Simulation summary

r2SCAN+rVV10 gives the band of the O-H stretch of OH bonded to Ga (one mode per cell) at the reacting site after the step Ga-O-H* + HfCl4 → Ga-O-HfCl3* + HCl (earlier: GaMe3 binds at O-H and loses Me as CH4, then H2O replaces the grafted group's Me with OH, releasing CH4 (twice)) on hydroxylated (101) face of α-cristobalite SiO2 with 4.9 OH nm⁻² present as single silanols (1.6 nm² cell) (remark: the product may have lower forms) a mean length of the stretching bonds of 0.960 Å and a Cartesian force constant between the bond's two atoms (along the bond) of 50.6 eV/Å².
DD-PBE0 on HSE06 geometries gives the lithium-manganese pair (Li_Ga–Mn_Ga) in wurtzite GaN (charge +1, spin 1/2, about Cs symmetry, nucleus: Ga with 4 N at 1.92 to 2.00 Å, 3.17 Å from the atom with the most spin, mean of 2 alike) (remark: the ground state is unsure; may not be the lowest state of this charge; may be spin-contaminated) a quadrupole coupling eQVzz/h of ⁶⁹Ga of 24.4 MHz and a net spin on the atom (in its Voronoi cell) of 0.011 electrons.
transition-state theory on PBEsol with r2SCAN+rVV10's prefactor gives a single Co adatom on Mo(110) with Zr in a quarter of its top layer (remark: not checked against measurements; functionals disagree on its spin; the added element's arrangement is assumed) a rate per path of hopping in the easiest direction (25 °C) of 1.9e-08 s⁻¹, a rate per path of hopping in the easiest direction (100 °C) of 0.00023 s⁻¹, a rate per path of hopping in the easiest direction (250 °C) of 10 s⁻¹ and a rate per path of hopping in the easiest direction (400 °C) of 3900 s⁻¹.
harmonic transition-state theory on r2SCAN+rVV10//rev-vdW-DF2 predicts that the reaction Si3H8* → SiH3SiHSiH3* + H* on Si-terminated PtSi(011) (axes b < a < c) precovered with 3.8 CH3 per nm² (1.58 nm² cell) (remark: the same calculation in rev-vdW-DF2 missed its lab check on clean surfaces' barriers) has a log10 of the forward rate constant in s⁻¹ (200 °C) of 10.8, a log10 of the forward rate constant in s⁻¹ (300 °C) of 11.0, a log10 of the forward rate constant in s⁻¹ (400 °C) of 11.1, a log10 of the backward rate constant in s⁻¹ (300 °C, per site at unit coverages) of -2.4 and a log10 of the reaction probability per collision from the gas (300 °C, if the layer doesn't block it) of -1.1.
r²SCAN gives a metal with a share of the trapped electrons at interstitial H (charge -1; with two electrons trapped on metals) in indium zinc oxide (amorphous, 1 In per 1 Zn) (remark: such values missed their lab check, which had only other elements; a learned potential made the glass; most sites may ionize in a larger cell; some sites aren't minima in HSE06; most sites include a lasting rearrangement of the glass; most sites are probably less stable than at charge +1) a size of the quadrupole coupling C_Q of ¹¹⁵In (mean over the 7 sites where it's bonded to 5 O) of 235 MHz.
PBE0-D3(BJ)/SMD//B3LYP-D4 gives the aqueous cleavage of the Si-O bond of Si(CH2CH2CF3)(OH)2-OSiH3 (a cluster model of a low-k film or a silane's monolayer) by water (helped by H3PO4) (3 further explicit waters, etchant at 1 mol/L, an alternative to the lowest path found, associative path) (remark: this method missed its lab check) a Gibbs energy barrier at 25 °C (largest rise from the reactants or any minimum reached first) of 96.8 kJ/mol.
HISS gives C-on-O substitutional defect near the amorphous Al2O3/amorphous InGaZnO4 heterointerface (3.5 Å into the amorphous InGaZnO4 from interface 2) (remark: one site in one model; the glass itself may hold the carrier; a nearby site is lower; a lower state of another sort isn't counted; includes a wider rearrangement of the stack; an unsure charge correction; the same calculation in HSE06 missed its lab check) a transition level above valence band of amorphous InGaZnO4 (+6/+4) of 3.17 eV.
optB88-vdW//rev-vdW-DF2 gives SiH2I adsorbed on a silicon-terminated CoSi2(111) slab precovered with 5.4 cobalt atoms per nm² (1.12 nm² cell) (remark: the same calculation in rev-vdW-DF2 missed its lab check on clean surfaces) a formation energy (against SiH4(g), HI(g) and H2(g)) of -3.34 eV and a change in adsorption energy from the clean surface (positive if weaker) of -1.57 eV.
rev-vdW-DF2 with HSE06 band edges gives iodine incorporated on the sulfur sublattice in CdI2-type HfS2 (with the pure elements as reservoirs) (remark: not converged with the cell's size; not checked against measurements) a formation energy with Fermi level in mid gap of 0.57 eV and a most stable charge with Fermi level in mid gap of 1 e.
r²SCAN predicts that calcium- and zirconium-codoped wurtzite GaN, with 16.7% and 16.7% of cation sites occupied, respectively ((0001) film at +2% biaxial strain, one quasi-random Ga32Ca8Zr8N48 cell) (remark: not checked against measurements) has an electromechanical coupling kt² of 11.4 %.
r2SCAN+rVV10//rev-vdW-DF2 predicts that Al(C2H5)3 on the Al-terminated CuAl2(001) slab (θ phase, initial Cl adatom density 8.2 per nm²) (1.46 nm² cell) (remark: a rough estimate, and no saddle) has an energy to press the molecule through the layer, relative to the gas of 0.22 eV.
r2SCAN+rVV10 gives the reaction Si-N + HBr → Si-Br + H-N of one molecule with one Si-N bond in silicon-rich a-SiN:H ([H] = 13 at.%, cell composition Si52N56H16) (lowest found in a search over such bonds) (remark: this method missed its lab check on reaction energies; the glass is a bond-switching model; the attacked bond doesn't fully break) a reaction energy (from the free gas and the empty glass, negative if favourable) of -0.71 eV.
HSE gives the vacancy-hydrogen pair (V_Ge–H_i) in Ge-I (at the measured lattice, charge 0, spin 1/2, about Cs symmetry, nucleus: Ge with 3 Ge at 2.46 to 2.55 Å and 1 H at 2.72 Å, 3.57 Å from the atom with the most spin, mean of 2 alike) (remark: probably depends on the cell's size; sensitive to the k-mesh; the isotropic part lacks core polarization) an isotropic ⁷³Ge hyperfine coupling a of -33.0 MHz and an axial ⁷³Ge hyperfine coupling b (A∥ = a + 2b) of -1.98 MHz.
HSE predicts that the magnesium-yttrium pair (Mg_Hf–Y_Hf) in o-HfO2 (space group Pca2_1, #29) (in its lowest form at each charge) (remark: not checked against measurements) has a change in formation energy at a hydrostatic volume change of -1.5% (charge -1, Fermi level at the valence band top) of 153 meV, a change in formation energy at a hydrostatic volume change of +1.5% (charge -1, Fermi level at the valence band top) of -156 meV, a change in formation energy at -2% biaxial strain in the (001) plane (charge -1, Fermi level at the valence band top) of 46 meV, a change in formation energy at +2% biaxial strain in the (001) plane (charge -1, Fermi level at the valence band top) of -122 meV, a change in formation energy at -1% strain under uniaxial stress along [100] (charge -1, Fermi level at the valence band top) of -68 meV and a change in formation energy at +1% strain under uniaxial stress along [100] (charge -1, Fermi level at the valence band top) of 64 meV.
rev-vdW-DF2 gives an ordered monolayer of the amine C6H7N (R-NH2 → RNH2*, R = phenyl) on uncoated NiAl(110) substrate (4.33 molecules per nm², 2 per cell) (remark: this kind of calculation missed its lab check; such changes were mostly too negative) a change in work function on coating of -2.14 eV.
r²SCAN predicts that Cr on Ga's site in zinc-blende GaAs (space group F-43m) (in its lowest form at each charge) has a relaxation volume (charge -1, Fermi level at the valence band top) of 2.7 Å³, a relaxation volume (charge -1, Fermi level at the conduction band bottom) of -15.0 Å³, a slope of the formation energy with tensile biaxial strain in the (001) plane (charge -1, Fermi level at the valence band top, minimum over orientations) of -75 meV/%, a slope of the formation energy with tensile biaxial strain in the (001) plane (charge -1, Fermi level at the valence band top, maximum over orientations) of 16 meV/%, a slope of the formation energy with tensile strain under uniaxial stress along [110] (charge -1, Fermi level at the valence band top, minimum over orientations) of -37 meV/% and a slope of the formation energy with tensile strain under uniaxial stress along [110] (charge -1, Fermi level at the valence band top, maximum over orientations) of 8 meV/%.